First-principles data

compound, case, method, remark, adsorbate-induced VL shift vs. the surface before adsorption [eV]
α-cristobalite SiO2(101) with 4.9 single silanols per nm², "adsorbed product of the step O-GaEt2* + O3 → O-GaEt(OOOEt)* (earlier: GaEt3 binds at O-H and loses Et as C2H6), coverage 0.61 per nm²", r²SCAN on r²SCAN+rVV10 geometries, the product may have lower forms, 0.00